First-principles data

Cu1 F6 In1 (R-3) by DFT (r2SCAN) → square root of the c-axis mean-square displacement (MSD) of Cu at 298 K 0.072 angstrom, u_rms,⊥c(Cu, 298 K) 0.078 angstrom, square root of the c-axis mean-square displacement (MSD) of In at 298 K 0.078 angstrom, u_rms,⊥c(In, 298 K) 0.083 angstrom, square root of the c-axis mean-square displacement (MSD) of F at 298 K 0.114 angstrom, u_rms,⊥c(F, 298 K) 0.108 angstrom
Mg2SnSiN4 (I-42m) by DFT (r2SCAN) → square root of the c-axis mean-square displacement (MSD) of Mg at 298 K 0.066 angstrom, u_rms,⊥c(Mg, 298 K) 0.070 angstrom, square root of the c-axis mean-square displacement (MSD) of Sn at 298 K 0.062 angstrom, u_rms,⊥c(Sn, 298 K) 0.059 angstrom, square root of the c-axis mean-square displacement (MSD) of Si at 298 K 0.057 angstrom, u_rms,⊥c(Si, 298 K) 0.056 angstrom
Hf₂AlN MAX phase (P6₃/mmc) by DFT (r2SCAN) → square root of the c-axis mean-square displacement (MSD) of Hf at 298 K 0.055 angstrom, u_rms,⊥c(Hf, 298 K) 0.052 angstrom, square root of the c-axis mean-square displacement (MSD) of Al at 298 K 0.060 angstrom, u_rms,⊥c(Al, 298 K) 0.099 angstrom, square root of the c-axis mean-square displacement (MSD) of N at 298 K 0.068 angstrom, u_rms,⊥c(N, 298 K) 0.060 angstrom
Ag2 Ga1 In1 Te4 (I-4) by r2SCAN+rVV10 → square root of the c-axis mean-square displacement (MSD) of Te at 298 K 0.135 angstrom, u_rms,⊥c(Te, 298 K) 0.129 angstrom
Lu1 Na1 P2 S6 (P-1) by DFT (r2SCAN) → rms displacement of P along the a axis at 298 K 0.109 angstrom, r.m.s. amplitude of vibration of phosphorus parallel to the b axis at 298 K 0.102 angstrom, square root of the c-axis mean-square displacement (MSD) of P at 298 K 0.107 angstrom, rms displacement of S along the a axis at 298 K 0.133 angstrom, r.m.s. amplitude of vibration of sulfur parallel to the b axis at 298 K 0.119 angstrom, square root of the c-axis mean-square displacement (MSD) of S at 298 K 0.134 angstrom
Ca2 Ge2 O10 Ti1 Zr1 (P-1) by DFT (r2SCAN) → rms displacement of Ti along the a axis at 298 K 0.069 angstrom, r.m.s. amplitude of vibration of titanium parallel to the b axis at 298 K 0.069 angstrom, square root of the c-axis mean-square displacement (MSD) of Ti at 298 K 0.065 angstrom, rms displacement of Ge along the a axis at 298 K 0.064 angstrom, r.m.s. amplitude of vibration of germanium parallel to the b axis at 298 K 0.060 angstrom, square root of the c-axis mean-square displacement (MSD) of Ge at 298 K 0.072 angstrom
Ag1 F6 Ga1 Ni1 (P-31c) by r2SCAN+U → square root of the c-axis mean-square displacement (MSD) of Ag at 298 K 0.110 angstrom, u_rms,⊥c(Ag, 298 K) 0.132 angstrom, square root of the c-axis mean-square displacement (MSD) of Ni at 298 K 0.128 angstrom, u_rms,⊥c(Ni, 298 K) 0.094 angstrom, square root of the c-axis mean-square displacement (MSD) of Ga at 298 K 0.123 angstrom, u_rms,⊥c(Ga, 298 K) 0.092 angstrom
Co1 Ge1 O6 Y2 (P2₁/c) by r2SCAN+U → rms displacement of Ge along the a axis at 298 K 0.056 angstrom, r.m.s. amplitude of vibration of germanium parallel to the b axis at 298 K 0.056 angstrom, square root of the c-axis mean-square displacement (MSD) of Ge at 298 K 0.056 angstrom, rms displacement of O along the a axis at 298 K 0.074 angstrom, r.m.s. amplitude of vibration of oxygen parallel to the b axis at 298 K 0.072 angstrom, square root of the c-axis mean-square displacement (MSD) of O at 298 K 0.075 angstrom
Bi4 O11 Ta2 (P-1) by DFT (r2SCAN) → rms displacement of O along the a axis at 298 K 0.099 angstrom, r.m.s. amplitude of vibration of oxygen parallel to the b axis at 298 K 0.097 angstrom, square root of the c-axis mean-square displacement (MSD) of O at 298 K 0.106 angstrom
Pd20 Te7 (R-3) by DFT (r2SCAN) → square root of the c-axis mean-square displacement (MSD) of Pd at 298 K 0.124 angstrom, u_rms,⊥c(Pd, 298 K) 0.120 angstrom, square root of the c-axis mean-square displacement (MSD) of Te at 298 K 0.094 angstrom, u_rms,⊥c(Te, 298 K) 0.100 angstrom
TiFeP (Pnma) by DFT (r2SCAN) → rms displacement of Ti along the a axis at 298 K 0.061 angstrom, r.m.s. amplitude of vibration of titanium parallel to the b axis at 298 K 0.064 angstrom, square root of the c-axis mean-square displacement (MSD) of Ti at 298 K 0.062 angstrom, rms displacement of Fe along the a axis at 298 K 0.062 angstrom, r.m.s. amplitude of vibration of iron parallel to the b axis at 298 K 0.078 angstrom, square root of the c-axis mean-square displacement (MSD) of Fe at 298 K 0.060 angstrom
K3ZrIr2O9 (P63/mmc) by DFT (r2SCAN) → square root of the c-axis mean-square displacement (MSD) of O at 298 K 0.090 angstrom, u_rms,⊥c(O, 298 K) 0.089 angstrom
CsGaS₂-mC16 by r2SCAN+rVV10 → rms displacement of Cs along the a axis at 298 K 0.175 angstrom, r.m.s. amplitude of vibration of cesium parallel to the b axis at 298 K 0.157 angstrom, square root of the c-axis mean-square displacement (MSD) of Cs at 298 K 0.176 angstrom, rms displacement of Ga along the a axis at 298 K 0.133 angstrom, r.m.s. amplitude of vibration of gallium parallel to the b axis at 298 K 0.143 angstrom, square root of the c-axis mean-square displacement (MSD) of Ga at 298 K 0.102 angstrom
Fe1 Mo4 Zr9 (P6₃/mmc) by DFT (r2SCAN) → square root of the c-axis mean-square displacement (MSD) of Zr at 298 K 0.087 angstrom, u_rms,⊥c(Zr, 298 K) 0.083 angstrom, square root of the c-axis mean-square displacement (MSD) of Mo at 298 K 0.074 angstrom, u_rms,⊥c(Mo, 298 K) 0.074 angstrom, square root of the c-axis mean-square displacement (MSD) of Fe at 298 K 0.082 angstrom, u_rms,⊥c(Fe, 298 K) 0.091 angstrom
dilithium acetylide (Immm) by DFT (r2SCAN) → rms displacement of Li along the a axis at 298 K 0.131 angstrom, r.m.s. amplitude of vibration of lithium parallel to the b axis at 298 K 0.116 angstrom, square root of the c-axis mean-square displacement (MSD) of Li at 298 K 0.114 angstrom, rms displacement of C along the a axis at 298 K 0.109 angstrom, r.m.s. amplitude of vibration of carbon parallel to the b axis at 298 K 0.093 angstrom, square root of the c-axis mean-square displacement (MSD) of C at 298 K 0.118 angstrom
Ca2ZnBiSb (Cmc21) by r2SCAN+rVV10 → rms displacement of Bi along the a axis at 298 K 0.096 angstrom, r.m.s. amplitude of vibration of bismuth parallel to the b axis at 298 K 0.099 angstrom, square root of the c-axis mean-square displacement (MSD) of Bi at 298 K 0.144 angstrom, rms displacement of Sb along the a axis at 298 K 0.085 angstrom, r.m.s. amplitude of vibration of antimony parallel to the b axis at 298 K 0.103 angstrom, square root of the c-axis mean-square displacement (MSD) of Sb at 298 K 0.098 angstrom
Ga1 O1 P1 Sr1 (P6₃mc) by DFT (r2SCAN) → square root of the c-axis mean-square displacement (MSD) of Sr at 298 K 0.109 angstrom, u_rms,⊥c(Sr, 298 K) 0.085 angstrom, square root of the c-axis mean-square displacement (MSD) of Ga at 298 K 0.083 angstrom, u_rms,⊥c(Ga, 298 K) 0.086 angstrom, square root of the c-axis mean-square displacement (MSD) of P at 298 K 0.090 angstrom, u_rms,⊥c(P, 298 K) 0.079 angstrom
Ca1 F6 Li1 V1 (P312) by r2SCAN+U → square root of the c-axis mean-square displacement (MSD) of Li at 298 K 0.148 angstrom, u_rms,⊥c(Li, 298 K) 0.115 angstrom, square root of the c-axis mean-square displacement (MSD) of Ca at 298 K 0.083 angstrom, u_rms,⊥c(Ca, 298 K) 0.096 angstrom, square root of the c-axis mean-square displacement (MSD) of V at 298 K 0.090 angstrom, u_rms,⊥c(V, 298 K) 0.081 angstrom
B1 Li1 O4 Si1 (I-4) by DFT (r2SCAN) → square root of the c-axis mean-square displacement (MSD) of O at 298 K 0.078 angstrom, u_rms,⊥c(O, 298 K) 0.071 angstrom
Cu2 Na1 O2 (Pnma) by DFT (r2SCAN) → rms displacement of Na along the a axis at 298 K 0.094 angstrom, r.m.s. amplitude of vibration of sodium parallel to the b axis at 298 K 0.093 angstrom, square root of the c-axis mean-square displacement (MSD) of Na at 298 K 0.114 angstrom, rms displacement of Cu along the a axis at 298 K 0.094 angstrom, r.m.s. amplitude of vibration of copper parallel to the b axis at 298 K 0.087 angstrom, square root of the c-axis mean-square displacement (MSD) of Cu at 298 K 0.096 angstrom
MnTe6O13 (R-3) by r2SCAN+U → square root of the c-axis mean-square displacement (MSD) of Mn at 298 K 0.087 angstrom, u_rms,⊥c(Mn, 298 K) 0.090 angstrom, square root of the c-axis mean-square displacement (MSD) of Te at 298 K 0.085 angstrom, u_rms,⊥c(Te, 298 K) 0.095 angstrom, square root of the c-axis mean-square displacement (MSD) of O at 298 K 0.110 angstrom, u_rms,⊥c(O, 298 K) 0.113 angstrom
Sr2MnHfO6 (C2/m) by r2SCAN+U → rms displacement of Hf along the a axis at 298 K 0.052 angstrom, r.m.s. amplitude of vibration of hafnium parallel to the b axis at 298 K 0.052 angstrom, square root of the c-axis mean-square displacement (MSD) of Hf at 298 K 0.052 angstrom, rms displacement of O along the a axis at 298 K 0.087 angstrom, r.m.s. amplitude of vibration of oxygen parallel to the b axis at 298 K 0.092 angstrom, square root of the c-axis mean-square displacement (MSD) of O at 298 K 0.088 angstrom
O8 Sn3 Zn2 (P6₃mc) by DFT (r2SCAN) → square root of the c-axis mean-square displacement (MSD) of Zn at 298 K 0.086 angstrom, u_rms,⊥c(Zn, 298 K) 0.080 angstrom, square root of the c-axis mean-square displacement (MSD) of Sn at 298 K 0.082 angstrom, u_rms,⊥c(Sn, 298 K) 0.057 angstrom, square root of the c-axis mean-square displacement (MSD) of O at 298 K 0.086 angstrom, u_rms,⊥c(O, 298 K) 0.074 angstrom
As1 Na1 Sr1 (P-62m) by r2SCAN+rVV10 → square root of the c-axis mean-square displacement (MSD) of Na at 298 K 0.118 angstrom, u_rms,⊥c(Na, 298 K) 0.123 angstrom, square root of the c-axis mean-square displacement (MSD) of Sr at 298 K 0.105 angstrom, u_rms,⊥c(Sr, 298 K) 0.104 angstrom, square root of the c-axis mean-square displacement (MSD) of As at 298 K 0.093 angstrom, u_rms,⊥c(As, 298 K) 0.100 angstrom
As1 Mg2 N3 (Cmc2₁) by DFT (r2SCAN) → rms displacement of N along the a axis at 298 K 0.070 angstrom, r.m.s. amplitude of vibration of nitrogen parallel to the b axis at 298 K 0.068 angstrom, square root of the c-axis mean-square displacement (MSD) of N at 298 K 0.075 angstrom
Cu2 Ni1 O4 Sn1 (P2/m) by r2SCAN+U → rms displacement of Cu along the a axis at 298 K 0.129 angstrom, r.m.s. amplitude of vibration of copper parallel to the b axis at 298 K 0.127 angstrom, square root of the c-axis mean-square displacement (MSD) of Cu at 298 K 0.073 angstrom, rms displacement of Ni along the a axis at 298 K 0.064 angstrom, r.m.s. amplitude of vibration of nickel parallel to the b axis at 298 K 0.069 angstrom, square root of the c-axis mean-square displacement (MSD) of Ni at 298 K 0.077 angstrom
Ba1 Ga2 H2 (P-3m1) by DFT (r2SCAN) → square root of the c-axis mean-square displacement (MSD) of Ba at 298 K 0.110 angstrom, u_rms,⊥c(Ba, 298 K) 0.091 angstrom, square root of the c-axis mean-square displacement (MSD) of Ga at 298 K 0.097 angstrom, u_rms,⊥c(Ga, 298 K) 0.090 angstrom, square root of the c-axis mean-square displacement (MSD) of H at 298 K 0.138 angstrom, u_rms,⊥c(H, 298 K) 0.163 angstrom
As3 Ba3 O1 Ta1 (Pnma) by r2SCAN+rVV10 → rms displacement of Ba along the a axis at 298 K 0.107 angstrom, r.m.s. amplitude of vibration of barium parallel to the b axis at 298 K 0.113 angstrom, square root of the c-axis mean-square displacement (MSD) of Ba at 298 K 0.112 angstrom, rms displacement of Ta along the a axis at 298 K 0.084 angstrom, r.m.s. amplitude of vibration of tantalum parallel to the b axis at 298 K 0.095 angstrom, square root of the c-axis mean-square displacement (MSD) of Ta at 298 K 0.090 angstrom
Mn1 Si1 Y1 (P4/nmm) by DFT (r2SCAN) → square root of the c-axis mean-square displacement (MSD) of Y at 298 K 0.072 angstrom, u_rms,⊥c(Y, 298 K) 0.072 angstrom, square root of the c-axis mean-square displacement (MSD) of Mn at 298 K 0.072 angstrom, u_rms,⊥c(Mn, 298 K) 0.078 angstrom, square root of the c-axis mean-square displacement (MSD) of Si at 298 K 0.084 angstrom, u_rms,⊥c(Si, 298 K) 0.073 angstrom
SrRuO3 (C2/m) by DFT (r2SCAN) → rms displacement of O along the a axis at 298 K 0.074 angstrom, r.m.s. amplitude of vibration of oxygen parallel to the b axis at 298 K 0.072 angstrom, square root of the c-axis mean-square displacement (MSD) of O at 298 K 0.075 angstrom
Cu1 Gd3 S7 Si1 (P6₃) by DFT (r2SCAN) → square root of the c-axis mean-square displacement (MSD) of Gd at 298 K 0.089 angstrom, u_rms,⊥c(Gd, 298 K) 0.082 angstrom, square root of the c-axis mean-square displacement (MSD) of Cu at 298 K 0.130 angstrom, u_rms,⊥c(Cu, 298 K) 0.088 angstrom, square root of the c-axis mean-square displacement (MSD) of Si at 298 K 0.072 angstrom, u_rms,⊥c(Si, 298 K) 0.082 angstrom
hafnium metal (P6/mmm) by DFT (r2SCAN) → square root of the c-axis mean-square displacement (MSD) of Hf at 298 K 0.066 angstrom, u_rms,⊥c(Hf, 298 K) 0.075 angstrom